Computed values

| Compound | Space group | Method | Remark | Formation energy [eV per atom] |
|---|---|---|---|---|
| HgGa<sub>2</sub>PbBr<sub>4</sub> | C2/m | PET-OMat-S (machine-learned potential) | - | -0.72 |
| Sc<sub>2</sub>Ru<sub>3</sub>Sn | P-3m1 | rev-vdW-DF2 | doubtful: it includes the strain energy of another functional's geometry | -0.51 |
| TiNb<sub>3</sub>Mo<sub>2</sub>C<sub>3</sub> | P3m1 | HSE | doubtful: it includes the strain energy of another functional's geometry | -0.52 |
| CrPd<sub>2</sub>Zn | Fmmm | MACE-MPA-0 (machine-learned potential) | - | -0.24 |